Simulation summary

According to PBEsol, polar Pca2₁ orthorhombic HfO2 (film orientation (001), biaxial strain +2%, switching mode uniform, path via tetragonal) (remark: the same calculation in r2SCAN+rVV10 missed its lab check; the tetragonal structure is no minimum here, so the path may pass by others; real films switch at far lower fields) has an E_c,int from the path's maximum slope, forward direction of 15.9 MV/cm and an intrinsic coercive field from the maximum slope of the switching path, backward of 16.3 MV/cm.